| Formula | Space group | System | Functional | Surface energy γ [J m⁻²] | measured |
|---|---|---|---|---|---|
| TaMoB (101) | P4/mbm | - | DFT-r2SCAN | 3.31 | - |
| Ag2InGaTe2Se2 (20-1) | C2 | - | r²SCAN+rVV10 | 0.42 | - |
| Ba3InN (211) | Pm-3m | - | DFT-r2SCAN | 0.34 | - |
| Ba2MgAsP (150) | Cmc21 | - | DFT-r2SCAN | 0.65 | - |
| Ta2S (001) | P4/nmm | - | r²SCAN+rVV10 | 0.36 | - |
| MgIn2S4 (110) | P4122 | - | r²SCAN+rVV10 | 0.77 | - |
| MnSnI4 (310) | C2/m | - | r²SCAN+rVV10 | 0.20 | - |
| GdPd2O4 (211) | I41/a | - | DFT-r2SCAN | 1.41 | - |
| Y3NiPt (101) | P21/m | NM calculation | DFT-r2SCAN | 1.07 | - |
| Gd4Ni3C5 (201) | C2/m | - | DFT-r2SCAN | 1.32 | - |
| ZnTe (11-20) | P6422 | - | r²SCAN+rVV10 | 0.46 | ZnTe (F-43m): surface energy = 0.56 J/m² ((110) face, fracture energy, fracture experiments) |
| Ti2ZnIn (100) | P4/mmm | - | DFT-r2SCAN | 1.57 | - |
| hexagonal YGaO3 (11-20) | P63cm | - | r²SCAN+rVV10 | 1.08 | - |
| Mn6AlSi (100) | C2/m | - | DFT-r2SCAN | 1.74 | - |
| perovskite CaMoO3 (010) | - | - | r²SCAN+U+rVV10 | 1.50 | - |
| La4Sb3O4 (101) | Amm2 | differently terminated | r²SCAN+rVV10 | 0.80 | - |